{"formula": "θ-CuAl2 with Ge substituted on Al sites at the (112)[1-10] symmetric tilt grain boundary", "case": "substitutional at the most open Al site, one solute per 0.83 nm²", "xc": "r2SCAN", "remark": "not checked against measurements", "segregation energy relative to a substitutional site in bulk CuAl2 (negative = favorable segregation) [eV]": -0.04}
{"formula": "adsorbed O monomer on ML 1T-HfS2", "xc": "PBEsol", "remark": "the same calculation in r2SCAN+rVV10 missed its lab check on barriers; the adatom is metastable, as it's lower once it enters or rearranges the surface; it may sink or react before it hops", "adatom migration barrier for hopping in the most favourable direction [eV]": 1.423}